Task: estimate the r²SCAN result for an O atom (bonded to 1 In, 1 Ga and 1 Zn; 2.57 Å from the defect) at an O vacancy holding one H (charge -1; as H on metal; the missing O was bonded to 2 In and 1 Ga; nearest metals In at 1.9 Å, Ga at 1.9 Å, In at 2.4 Å, Zn at 2.6 Å and Zn at 3.3 Å) in non-crystalline In–Ga–Zn oxide with [In]:[Ga]:[Zn] = 2:1:3 (remark: not checked against measurements; a learned potential made the glass; it may ionize in a larger cell; metals trap two of the electrons, and in HSE06 such forms are almost never as stable as charge +1; without the cell's charged background, about 0.2 eV higher per unit of positive charge; with the core hole its sign may differ).
Answer: O 1s BE shift (initial state only) vs. mean O BE of the defect-free film 0.17 eV and initial-state ΔBE(O 1s) vs. the same atom without the defect -0.06 eV

Task: estimate the transition-state theory on HSE06-D3(BJ)//r²SCAN+rVV10 result for the reaction H2 → H* + H* (dissociative adsorption) on bare rutile TiO2(110) (1.15 nm² supercell) (remark: r2SCAN+rVV10 missed its lab check on barriers; sensitive to the slab's thickness).
Answer: log10 of the reaction rate per free site in s⁻¹ from the gas at 1 Torr and 100 °C -4.8, log10 of the reaction rate per free site in s⁻¹ from the gas at 1 Torr and 200 °C -3.1, log10 of the reaction rate per free site in s⁻¹ from the gas at 1 Torr and 300 °C -2.0, log10 of the reaction rate per free site in s⁻¹ from the gas at 1 Torr and 400 °C -1.2 and base-10 logarithm of the rate constant (s⁻¹) at 100 °C, with the adsorbed state as the initial state 1.6

Q: What does r²SCAN give for an H atom (neighbours Zn at 1.62 Å (which has 3 O), Zn at 1.85 Å (4 O); nearest O at 2.73 and 2.84 Å) at an O vacancy holding one H (charge -1; as H on metal; the missing O was bonded to 1 In and 2 Zn; nearest metals Zn at 1.7 Å, Zn at 1.9 Å, In at 2.1 Å, Zn at 3.3 Å and Zn at 3.5 Å) in amorphous In-Zn mixed oxide with a molar In-to-Zn ratio of 1:1 (remark: such values missed their lab check, which had only other elements; a learned potential made the glass; it may ionize in a larger cell; metals trap two of the electrons, and in HSE06 such forms are almost never as stable as charge +1)?
A: The ²H C_Q is 0.062 MHz and the η_Q is 0.18.

Q: What does r²SCAN give for an O atom (bonded to 1 In, 1 Ga and 1 Zn; 2.56 Å from the defect) at interstitial H (charge -1; as H on metal; nearest metals Ga at 1.6 Å, Ga at 2.0 Å, Ga at 2.9 Å, In at 3.0 Å and Zn at 3.3 Å) in non-crystalline In–Ga–Zn oxide with [In]:[Ga]:[Zn] = 1:3:6 (remark: such values missed their lab check; a learned potential made the glass; usually not the lowest form at this charge)?
A: The C_Q (e²qQ/h) of ¹⁷O is 5.13 MHz and the η_Q is 0.42.

Q: What does HSE06 on r²SCAN geometries give for crystalline BP (F-43m) containing 3.12 C_B impurities per hundred B sites (1.3×10²¹ cm⁻³) (periodically doped with neutral impurities, r2SCAN cell parameters from before doping, excluding SOC) (remark: not checked against measurements)?
A: The band-unfolding weight on the Fermi surface is 61 %, the proportion of the band's wavefunction weight on C sites at E = E_F is 7.5 % and the host band weight on the substitution site before doping (at the Fermi surface) is 1.2 %.

Q: What does r²SCAN+rVV10 + harmonic transition-state theory on rescaled rev-vdW-DF2 geometries and vibrations give for P diffusion into the stepped Ir(211) surface (starting at the energetically preferred surface site and ending at the preferred site in the first 2.15 Å below the surface, 1.4 P atoms/nm²) (remark: not checked against measurements; the saddle leads to a state with a displaced host atom)?
A: The log₁₀ rate constant (s⁻¹) at 200 °C is -18.0, the log₁₀ rate constant (s⁻¹) at 300 °C is -12.6 and the log₁₀ rate constant (s⁻¹) at 400 °C is -8.9.

Q: What does TASK give for interstitial O near the interface of SiO2 on Si0.5Ge0.5(001) strained to Si (1.7 Å into the Si0.5Ge0.5 from interface 1, bonded to 2 Si at charge 0, bonded to 3 Si at charge -2) (remark: one site in one model; shallow levels aren't counted)?
A: The defect charge q stable over the whole Si0.5Ge0.5 bandgap is 0.00 e.

Task: estimate the RPBE on r²SCAN geometries result for Rh migration by the vacancy mechanism in ZrB2 (space group P6/mmm) (on Zr's site, paired with a vacancy of Zr) (remark: the same calculation in r2SCAN missed its lab check; may not be converged with the cell's size).
Answer: activation energy for diffusion with a frozen-in vacancy concentration 4.12 eV

Task: estimate the r²SCAN result for an O atom (bonded to 1 In and 3 Zn; 2.98 Å from the defect) at interstitial H (charge -1; as H on metal; nearest metals Zn at 1.6 Å, Zn at 1.8 Å, Zn at 2.5 Å, In at 2.9 Å and Zn at 3.3 Å) in amorphous In-Zn mixed oxide with a molar In-to-Zn ratio of 1:2 (remark: such values missed their lab check; a learned potential made the glass; usually not the lowest form at this charge; the sign means little, as η is near 1).
Answer: C_Q (e²qQ/h) of ¹⁷O -0.65 MHz and η_Q 0.95

Q: What does r²SCAN on HSE06 geometries give for the (V_Sn + Sb_Sn) complex in tetragonal rutile O2Sn (charge -2, spin 1/2, about C1 symmetry, nucleus: Sb with 6 O at 1.88 to 2.07 Å, part of the defect, 5.11 Å from the atom with the most spin) (remark: not fully relaxed; the isotropic part lacks core polarization; in a test radical the isotropic part was over 25% off the all-electron value)?
A: The A_iso(¹²¹Sb) is -1.07 MHz and the axial hyperfine parameter b of ¹²¹Sb (A∥ = A_iso + 2b) is 0.14 MHz.

Q: What does r²SCAN give for anatase TiO2 (I41/amd) with Cl on 3.12% of the O sites (1.8×10²¹ cm⁻³) (periodic array of neutral dopants, at the undoped r2SCAN lattice, site symmetry m) (remark: not checked against measurements)?
A: The (c − c₀)/c₀ expected on cell optimisation is -0.115 %, the basal-plane strain upon cell relaxation is 0.760 %, the (Δa/a)/N_dopant is 2.56 Å^3 and the calculated energy gap change attributable purely to doping-induced lattice strain is -0.053 eV.

Q: What does r²SCAN + Landauer transport give for the Mg_Ni substitutional defect at the (011) twin boundary of MnP-type NiSi (3.01 at/nm² of solute) (remark: this method missed its lab check on pure metals' clean boundaries; the solute changed the boundary's structure; may not be converged)?
A: The excess specific resistance relative to the clean boundary is 0.21 fΩ m², the specific resistance is 2.05 fΩ m², the mean reflection coefficient for electrons is 53.5 % and the area-normalized Landauer conductance is 0.2615 ×10¹⁵ S/m².